Computed values

Task: estimate the SevenNet-0 (machine-learned potential) result for KRbLa2Sn4O12 (I4/mmm) (remark: doubtful: the cell and its end members may not have kept one structure).
Answer: excess enthalpy over a mechanical mixture of P4/mmm RbLaSn2O6 and P4/mmm KLaSn2O6 0.037 meV per atom